Simulation summary

compound & case & functional & remark & result \\
\hline
amorphous SiO₂ with a surface Si-CH₃ density of 4.1 nm⁻² & Cl atom (in Cl3Si; bonded to Si; one of 3 alike) of reacted SiCl4 (split into Cl3Si (on O) and Cl (on Si)), at a coverage of 0.69/nm² & r2SCAN+rVV10 & one small patch, and a learned potential made the glass; other products may be lower & interatomic distance between bonded Cl and Si atoms 2.04 Å; height h above the top non-H atom of the adsorbate-free slab -1.0 Å \\
clean Si(100)-p(2×2) with buckled dimers & Cl atom (in Cl2HSi; bonded to Si; one of 2 alike) of reacted SiHCl3 (split into Cl2HSi (on Si) and Cl (on Si)), at a coverage of 0.85/nm² & r2SCAN+rVV10 & other products may be lower & interatomic distance between bonded Cl and Si atoms 2.06 Å; height h above the top non-H atom of the adsorbate-free slab 2.4 Å \\
HfO₂(1̄11) (monoclinic, hydroxylated, 2.3 terminal OH nm⁻² + 2.3 bridging OH nm⁻²) & Cl atom (in C3H7Cl2Si; bonded to Si, and to Hf of the surface; one of 2 alike) of the adsorbed product of the step O-H* + Si(nPr)Cl3 → O-Si(nPr)Cl2* + HCl, at a coverage of 0.76/nm² & r2SCAN+rVV10 & the product may have lower forms & interatomic distance between bonded Cl and Si atoms 2.25 Å; d(Cl–Hf_surf) 2.66 Å; height h above the top non-H atom of the adsorbate-free slab 0.8 Å \\
gaseous hexachlorodisilane (Si2Cl6) & Cl atom (bonded to Si; one of 6 alike), isolated molecule & r2SCAN+rVV10 & - & interatomic distance between bonded Cl and Si atoms 2.03 Å \\
amorphous InGaZnO4 with 6.9 OH per nm² & Cl atom (bonded to Si, and to Zn of the surface; accepting an H bond from O) of intact adsorbed SiCl4, coverage 0.86 per nm² & r2SCAN+rVV10 & one small patch, and a learned potential made the glass; the surface is metastable, as it has a lower form; at best metastable, as a reacted form is lower & interatomic distance between bonded Cl and Si atoms 2.33 Å; d(Cl–Zn_surf) 2.50 Å; H···A distance as acceptor A in O–H···A 2.54 Å; height h above the top non-H atom of the adsorbate-free slab -1.5 Å \\
bare (0001)-oriented β-Si₃N₄ surface & Cl atom (bonded to Si of the surface; one of 3 alike) of reacted AlCl3 (split into Al (on N) and 3 × Cl (on Si)), at a coverage of 0.67/nm² & r2SCAN+rVV10 & the surface is metastable, as it has a lower form; other products may be lower & d(Cl–Si_surf) 2.08 Å; height h above the top non-H atom of the adsorbate-free slab 1.6 Å \\
pristine (010) facet of Pnma NiSi (smallest lattice constant b) & Cl atom (bonded to Si, and to Ni of the surface; one of 2 alike) of intact adsorbed SiMeCl3, at a coverage of 0.89/nm² & r2SCAN+rVV10 & the thin slab distorts; the surface is metastable, as it has a lower form; at best metastable, as a reacted form is lower & interatomic distance between bonded Cl and Si atoms 2.41 Å; d(Cl–Ni_surf) 2.35 Å; height h above the top non-H atom of the adsorbate-free slab 2.1 Å \\
Ru(0001) (clean surface) & Cl atom (bonded to Si, and to Ru of the surface) of intact adsorbed SiCl2, at a coverage of 0.99/nm² & r2SCAN+rVV10 & at best metastable, as a reacted form is lower & interatomic distance between bonded Cl and Si atoms 2.22 Å; d(Cl–Ru_surf) 2.50 Å; height h above the top non-H atom of the adsorbate-free slab 2.5 Å \\